DFT results

With OFR2, we obtain for Au3Al (space group Immm) a DOS within ~0.2 eV of EF of 0.222 states/eV per atom and a Fermi-surface average of vF of 9.804 10⁵ m/s.

With HSE06 hybrid DFT, we obtain for V2GeN (space group P63/mmc) (remark: without LO-TO splitting) a highest Γ-point phonon frequency of 616 1/cm.

Calculations on TiIr (space group Pmma) with DFT (PBEsol) yield a lowest ω_opt(Γ) (< 0 if imaginary) of 47.34 1/cm.

Calculations on In2AlP3 (space group P-3m1) ((0001)-plane biaxial strain: -1%) with vdW-DF3-opt2 yield a volume per atom of 19.1 Å^3/atom.

With DFT (PBEsol), we obtain for SrGaB2O6 (space group R-3) (remark: without LO-TO splitting) a highest Γ-point phonon frequency of 1223 1/cm.

Calculations on VWB2 (space group Amm2) (at 10 GPa) with r²SCAN+rVV10 yield a calculated energy gap of 0.00 eV.

Calculations on MoTi (space group Pm-3m) with HSE06 hybrid DFT yield a calculated energy gap of 0.00 eV.

With HSE06 hybrid DFT, we obtain for NiAs-type SnCu a DOS within ~0.2 eV of EF of 0.256 states/eV per atom and a Fermi-surface average of vF of 14.35 10⁵ m/s.